Simulation summary

Task: estimate the DFT (PBEsol) result for a Eu substitutional on Sr (Eu_Sr) in AlPt4Sr2Si3 (space group C222) (substituted fraction x = 1/6).
Answer: lattice constant a 5.998 Å, lattice constant b 5.979 Å, lattice constant c 10.10 Å, mean distance from the doped site to its 16 nearest neighbours 3.250 Å and change in volume per atom -0.627 %

Task: estimate the HISS result for SnZnMnSe4 (space group Imma).
Answer: largest spin moment on one atom 4.587 μB